The reaction Ge-O-H* + Hf(NMe2)4 → Ge-O-Hf(NMe2)3* + HNMe2 (next cycle's ligand exchange; following O-H* + GeCl4 → O-GeCl3* + HCl and then O-GeCl3* + H2O → O-GeCl2(OH)* + HCl and then O-GeCl2(OH)* + H2O → O-GeCl(OH)2* + HCl and then O-GeCl(OH)2* + H2O → O-Ge(OH)3* + HCl; the grafted Ge is bonded to one O of the surface) on α-cristobalite SiO2(101) with 4.9 single silanols per nm² (1.63 nm² cell) was studied in RPBE//r2SCAN+rVV10 (remark: r2SCAN+rVV10 missed its lab check on barriers; a barrierless path may exist; a lower path may exist), where its transition-state energy relative to the adsorbed state equals 0.37 eV, its ETS relative to separated reactants equals 0.59 eV and its barrier for the back reaction of the adsorbed products equals 0.13 eV.